compound & symmetry & case & method & electronic density of states near the Fermi level (within about 0.4 eV) [states/eV per atom] \\
\hline
Sc3Ru3BP2 & P-62m & Cu substituting for Ru, 16.7% Cu & DFT (r2SCAN) & 0.325 \\
Ni$_{2}$CuAl$_{3}$ & P2$_{1}$/m & - & DFT (PBEsol) & 0.295 \\
Pu2TaRh9 & P-3m1 & - & DFT (LDA) & 2.579 \\
Pt$_{4}$Cu$_{3}$Al$_{3}$ & P1 & v$_\text{Pt}^{0}$ center (next to 3 Al, 5 Cu and 3 Pt), 30 atoms per supercell & DFT (r2SCAN) & 0.369 \\